Calculations on tetragonal (P42/nmc) Hf0.5Zr0.5O2 with Nb on 12.5% of the cation sites and compensating vacancies on 3.12% of the cation sites (stress-free, one quasi-random Zr14Hf13Nb4O64 cell) with DFT-LDA (remark: not checked against measurements; the tetragonal cell is distorted, and is tetragonal only on average) yield an average ion-clamped dielectric constant ε∞ of 5.57.
Calculations on the aqueous cleavage of the Si-N bond of SiF3-NHSiH3 (a cluster model of silicon nitride) by water (helped by ethylenediamine) (3 further explicit waters, etchant at 1 mol/L, associative path) with ωB97M-V/C-PCM//B3LYP-D4 (remark: this method missed its lab check; another path, with a much lower barrier, may be taken instead; ωB97M-V's Si-N barriers are far below those from measured etch rates) yield a Gibbs free energy barrier at 25 °C (largest rise from the reactants or any preceding minimum) of 43.0 kJ mol⁻¹ and a log10 of the reaction rate per bond in 1/s from the Eyring equation at 25 °C with 1 M etchant of 5.3.
Calculations on gaseous Co(CO) (name: carbonylcobalt) with ωB97M-V//ωB97X-D3(BJ) (remark: spin-contaminated) yield a Co 4s contribution to the orbital occupied by the extra electron at the optimized anion geometry of 54 %, a C 2s contribution to the orbital occupied by the extra electron at the optimized anion geometry of 10 %, a Co 3d contribution to the orbital occupied by the extra electron at the optimized anion geometry of 6 %, a fraction of the excess-electron orbital not spanned by the occupied free-atom shells at the anion equilibrium geometry of 31 % and a r.m.s. radius of the attached electron's orbital in the geometry-optimised anion of 2.2 angstrom.
Calculations on one CH4 molecule in SiO₂ with an amorphous structure (static structure, most stable location in one simulation box, center-to-nearest-atom distance in undisturbed glass: 3.38 Å, shortest contact: H···O 2.82 Å) with r2SCAN+rVV10 (remark: a learned potential made the glass) yield a 7th largest harmonic wavenumber of the guest species with the host immobilized of 1320 cm-1, a 8th largest harmonic wavenumber of the guest species with the host immobilized of 1310 cm-1, a 9th largest harmonic wavenumber of the guest species with the host immobilized of 1310 cm-1, a 10th largest harmonic wavenumber of the guest species with the host immobilized of 140 cm-1, a 11th largest harmonic wavenumber of the guest species with the host immobilized of 130 cm-1 and a 12th largest harmonic wavenumber of the guest species with the host immobilized of 100 cm-1.
With DFT (r2SCAN), we obtain for a free-standing 0.44 nm thick (11-20) film of WC (P-6m2) (3 atomic layers) (remark: magnetic here, unlike the bulk, perhaps spuriously; functionals differ widely on its moments; another spin state competes) a largest local magnetic moment on any atom of 0.22 μB, a lowest site magnetic moment (largest moment taken as positive) of -0.03 μB and a sum of local magnetic moments per 6-atom cell of 0.44 μB.
Calculations on a substitutional Mg impurity at the Si site (Mg_Si) in β-Si₃N₄ (defects of charge -2 at 1×10²⁰ cm⁻³, no scattering by free electrons or holes, mean over crystal directions) with HSE06 (partly with r2SCAN force constants) + T-matrix and Boltzmann transport (remark: the same calculation in r2SCAN missed its lab check on dopants that give free carriers; the defect's scattering is probably a little low; this method makes the pure crystal's conductivity far too high) yield a κph at room temperature for a 20 nm phonon-boundary scattering length of 18.0 W/(m K), a κph at room temperature for a 100 nm phonon-boundary scattering length of 35.7 W/(m K) and a κph at room temperature for a 1000 nm phonon-boundary scattering length of 67.3 W/(m K).
Calculations on the gas-phase dissociative electron attachment e⁻ + BMe(NH3) → B(NH3) + CH3⁻ with B2GP-PLYP-D3(BJ)//ωB97X-D3(BJ) (remark: not checked against measurements) yield a 0 K thermochemical threshold energy of 3.70 eV.
With ωB97M-V//ωB97X-D3(BJ), we obtain for the gas-phase electron-impact dissociative ionization SiOI₂ + e⁻ → O⁺ + SiI₂ + 2e⁻ (remark: not checked against measurements) a 0 K thermochemical threshold energy of 19.20 eV.